* GaMg$_{14}$Sn in P-6m2, neutral tin antisite on the magnesium site (next to 1 Ga, 10 Mg and 1 Sn), 32-atom cell, from the pure elements: DFT-PBEsol E$_{form}$ -0.35 eV
* PdZn$_5$ in P-62m, neutral palladium vacancy defect, 36-atom cell, Pd-rich: MACE-MPA-0 (machine-learned potential) E$_{form}$ 1.71 eV
* RbVOBr4 in C2, neutral O interstitial, 28-atom cell, from the pure elements: r2SCAN+D3(BJ) E$_{form}$ -0.22 eV
* IrRh$_2$Ta$_3$ in P4/mmm, neutral tantalum vacancy defect (next to 4 Ir, 4 Rh and 4 Ta), 24-atom cell, from the pure elements: r2SCAN+SOC (remark: doubtful: it includes the strain energy of another functional's geometry) E$_{form}$ 2.43 eV
* Mg2ScZn9 in C2/m, neutral Mg vacancy, 36-atom cell, from the pure elements: DFT-r2SCAN E$_{form}$ 1.34 eV
* Ge$_4$Rh$_6$Zr in P-6m2, neutral carbon interstitial, 33-atom cell, from the pure elements: DFT-HSE06 (remark: doubtful: it includes the strain energy of another functional's geometry) E$_{form}$ 1.92 eV
* LaRuGe in P4/nmm, neutral Ru vacancy, 24-atom cell, from the pure elements: DFT-r2SCAN E$_{form}$ 1.41 eV
* Mo$_3$S$_5$Se$_5$W$_2$ in Cm, neutral selenium antisite on the molybdenum site (next to 1 S and 5 Se), 30-atom cell, from the pure elements: optB88-vdW (remark: doubtful: it includes the strain energy of another functional's geometry) E$_{form}$ 5.50 eV
* HfK$_2$PbSe$_4$ in P2/m, neutral potassium vacancy defect (site 1 of 2), 32-atom cell, from the pure elements: DFT (LDA) (remark: doubtful: it includes the strain energy of another functional's geometry) E$_{form}$ 2.68 eV
* As$_7$In$_8$Sb in P-4m2, neutral arsenic antisite on the indium site (next to 3 As and 1 Sb), 32-atom cell, from the pure elements: PET-OMAD-S+D3(BJ) (machine-learned potential) E$_{form}$ 1.44 eV
* As$_2$Ga$_3$P in C222$_1$, neutral phosphorus antisite on the arsenic site (site 2 of 2), 24-atom cell, from the pure elements: r2SCAN+D3(BJ) (remark: doubtful: it includes the strain energy of another functional's geometry) E$_{form}$ -0.07 eV
* Ba$_7$Bi$_3$O$_2$ in I4/mmm, neutral boron interstitial, 24-atom cell, from the pure elements: MACE-MPA-0 (machine-learned potential) E$_{form}$ 1.93 eV
* PtSiTi in P6$_3$mc, neutral titanium antisite on the silicon site, 36-atom cell, from the pure elements: DFT-HSE06 (remark: doubtful: it includes the strain energy of another functional's geometry) E$_{form}$ 2.09 eV
* Al$_3$BN$_2$P$_2$ in P3m1, neutral oxygen interstitial, 32-atom cell, from the pure elements: DFT (LDA) (remark: doubtful: it includes the strain energy of another functional's geometry) E$_{form}$ -3.04 eV
* Mo3VSe4Te4 in P3m1, neutral Te vacancy (site 3 of 4), 36-atom cell, from the pure elements: r2SCAN+rVV10 E$_{form}$ 2.70 eV
* Au$_3$Nb$_{13}$ in Pmmm, neutral carbon interstitial, 32-atom cell, Nb-rich: SOGGA (remark: doubtful: it includes the strain energy of another functional's geometry) E$_{form}$ 0.64 eV
* CaO$_6$PbTi$_2$ in Amm2, neutral titanium self-interstitial, 40-atom cell, from the pure elements: OFR2 (remark: doubtful: it includes the strain energy of another functional's geometry) E$_{form}$ 2.33 eV
* SrSnS3 in Cmcm, neutral S interstitial, 30-atom cell, from the pure elements: PET-OMAD-S+D3(BJ) (machine-learned potential) E$_{form}$ 1.07 eV
* Pb$_4$S$_7$SeSn$_4$ in Pm, neutral lead vacancy defect (site 2 of 4), 32-atom cell, from the pure elements: optB88-vdW (remark: doubtful: it includes the strain energy of another functional's geometry) E$_{form}$ 1.53 eV
* AlAs$_2$In$_3$Sb$_2$ in P1, neutral aluminum vacancy defect, 32-atom cell, from the pure elements: DFT-PBEsol E$_{form}$ 2.77 eV
* RaCdSbF in P4/nmm, neutral Sb-on-Cd antisite, 32-atom cell, from the pure elements: DFT-PBEsol (remark: doubtful) E$_{form}$ 1.47 eV
* InGaAs2 in Pmc21, neutral Ga vacancy, 32-atom cell, from the pure elements: DFT-PBEsol E$_{form}$ 3.04 eV
* Cl$_3$CuFr in C2/c, neutral francium vacancy defect, 30-atom cell, from the pure elements: DFT-PBEsol (remark: doubtful) E$_{form}$ 4.45 eV
* Ca$_2$Se$_4$SrY in P2/m, neutral calcium antisite on the yttrium site, 32-atom cell, from the pure elements: mBEEF (remark: doubtful: it includes the strain energy of another functional's geometry) E$_{form}$ -0.87 eV
* triiron silicide (Fe$_3$Si) in P4/mmm, neutral iron antisite on the silicon site, 32-atom cell, Fe-rich: DFT (LDA) E$_{form}$ 0.11 eV
* C$_3$Ga$_2$Hf$_8$N$_3$ in P-3m1, neutral hafnium vacancy defect (next to 3 N), 48-atom cell, from the pure elements: DFT-PBEsol E$_{form}$ 3.34 eV
* SnSiGe2 in P3m1, neutral Ge vacancy (next to 1 Si and 3 Sn), 32-atom cell, from the pure elements: DFT-PBEsol (remark: doubtful) E$_{form}$ 1.34 eV
* In6GaAlN8 in Cm, neutral In vacancy (site 2 of 6), 32-atom cell, from the pure elements: DFT-PBEsol E$_{form}$ 6.24 eV
* Au$_{14}$InPd in Amm2, neutral gold vacancy defect (site 4 of 7), 32-atom cell, from the pure elements: AM05 (remark: doubtful: it includes the strain energy of another functional's geometry) E$_{form}$ 1.09 eV
* Sc3AgAl3Ge2 in P31m, neutral Al vacancy, 27-atom cell, from the pure elements: DFT-r2SCAN E$_{form}$ 0.82 eV
* Cu$_2$MgZn$_4$ in I4/mmm, neutral copper vacancy defect, 28-atom cell, from the pure elements: r2SCAN+D3(BJ)-ATM E$_{form}$ 1.18 eV
* CoSiV in P-62m, neutral vanadium antisite on the cobalt site, 27-atom cell, from the pure elements: DFT-PBEsol E$_{form}$ 0.41 eV